Computed values

At the hybrid DFT (HSE06) level, Li on Mg's site in AgMgAsO4 in I-4 (remark: further charges may be stable) shows an acceptor ionization energy (0/1-) of 0.66 eV and a transition level ε(0/1-) measured down from the CBM of 2.86 eV.

According to DD-RSH-CAM, a native Ge interstitial in Ca2Ge7O16 in P-4b2 (remark: further charges may be stable) has a transition level ε(4+/2+) measured from the VBM of 3.90 eV, a transition level ε(4+/2+) measured down from the CBM of 3.44 eV, a transition level ε(2+/0) measured from the VBM of 4.80 eV and a transition level ε(2+/0) measured down from the CBM of 2.53 eV.

At the r2SCAN with HSE06 band edges level, an O vacancy in Lu4Zr3O12 in P1 (Wyck. 1a, frac. coords. 0.57 0.12 0.46) (remark: further charges may be stable) shows a transition level ε(1-/2-) measured from the VBM of 5.24 eV and a transition level ε(1-/2-) measured down from the CBM of 0.71 eV.

According to hybrid DFT (HSE06), O vacancy in CsOH in Pnma (remark: further charges may be stable) has a transition level ε(2+/0) measured from the VBM of 2.94 eV and a transition level ε(2+/0) measured down from the CBM of 2.49 eV.

At the r2SCAN with HSE06 band edges level, N on the S site in Hf2N2S in P-3m1 shows an acceptor ionization energy (0/1-) of 0.01 eV and a transition level ε(0/1-) measured down from the CBM of 1.75 eV.

According to hybrid DFT (HSE06), Sc-site Zr in BaCuScS3 in Cmcm (remark: further charges may be stable) has a transition level ε(1+/0) measured from the VBM of 1.61 eV and a donor ionization energy (1+/0) of 0.16 eV.

At the hybrid DFT (HSE06) level, Al on Zn's site in Zn2SnSiN4 in Pmn21 shows a transition level ε(1+/0) measured from the VBM of 2.52 eV and a donor ionization energy (1+/0) of 0.03 eV.

At the r2SCAN with HSE06 band edges level, Mg-site Co in BaSr2MgSi2O8 in P-3m1 (remark: further charges may be stable) shows a transition level ε(1+/0) measured from the VBM of 1.59 eV, a donor ionization energy (1+/0) of 5.07 eV, an acceptor ionization energy (0/1-) of 4.58 eV and a transition level ε(0/1-) measured down from the CBM of 2.08 eV.

At the r2SCAN with HSE06 band edges level, Pb on the Ti site in PbTi3O7 in P2_1/m (2e site (0.55, 0.25, 0.9)) (remark: further charges may be stable) shows a transition level ε(0/2-) measured from the VBM of 2.23 eV and a transition level ε(0/2-) measured down from the CBM of 1.09 eV.

According to r2SCAN+rVV10 with HSE06 band edges, a native As interstitial in InAsS4 in I-4 (remark: further charges may be stable) has an acceptor ionization energy (0/1-) of 1.68 eV and a transition level ε(0/1-) measured down from the CBM of 1.26 eV.

At the hybrid DFT (HSE06) level, V vacancy in V2O5 in Pnma (site 4c at 0.37 0.25 0.02) (remark: further charges may be stable) shows a transition level ε(1-/2-) measured from the VBM of 2.72 eV and a transition level ε(1-/2-) measured down from the CBM of 0.84 eV.

At the r2SCAN+rVV10 with HSE06 band edges level, a Br vacancy in C28H20Br2HgN8O2 in P-1 (remark: further charges may be stable) shows a transition level ε(1+/1-) measured from the VBM of 1.26 eV and a transition level ε(1+/1-) measured down from the CBM of 1.24 eV.

At the hybrid DFT (HSE06) level, an O vacancy in Zn4P6ON12 in I-43m (remark: further charges may be stable) shows a transition level ε(2+/0) measured from the VBM of 1.81 eV and a transition level ε(2+/0) measured down from the CBM of 2.83 eV.

According to hybrid DFT (HSE06), an Au vacancy in BaLaAuTeSe2 in Cmcm has an acceptor ionization energy (0/1-) of 0.03 eV and a transition level ε(0/1-) measured down from the CBM of 1.74 eV.

According to hybrid DFT (HSE06), Cl on O's site in In3AlO6 in R-3 (site 18f at 0.02 0.2 0.4) (remark: further charges may be stable) has a transition level ε(1+/0) measured from the VBM of 3.31 eV and a donor ionization energy (1+/0) of 0.03 eV.

At the hybrid DFT (HSE06) level, H in an interstitial position in Bi2S6O21 in P-1 shows a transition level ε(1+/1-) measured from the VBM of 3.37 eV and a transition level ε(1+/1-) measured down from the CBM of 2.65 eV.